Simulation summary

| Crystal | Space group | Case | Method | Volume [Å^3/atom] |
|---|---|---|---|---|
| InGa2N2As | P3m1 | +2.4% biaxial strain in the (10-10) plane | HISS | 16.3 |